DFT results

[r²SCAN] an extra W atom in amorphous LaAlO3, charge +5, mean over cells' lowest sites (remark: this method missed its lab check; a learned potential made the glass): distance between W and the closest atom = 1.83 angstrom
[GGA-PBEsol] Al (Fm-3m), tungsten replacing aluminum at the 60-degree (1/2)⟨110⟩ dislocation, Burgers vector 1/2⟨110⟩, line along ⟨110⟩, glide plane (111), one defect per 8.5 Å of line: W nearest-neighbour distance in bulk = 2.77 angstrom, Löwdin atomic charge on W (bulk) = 0.05 e
[r²SCAN] normal-density amorphous SiO2 prepared by bond switching with a single W interstitial, charge +3, mean over cells' lowest sites (remark: this method missed its lab check; the glass is a bond-switching model): distance between W and the closest atom = 2.04 angstrom